Simulation summary

With HSE06, we obtain for an isolated sheet of trigonal ScInSnF$_{6}$ [P3, No. 143] (2-layer stack) (remark: doubtful) a valence band maximum below the vacuum level of 8.03 eV.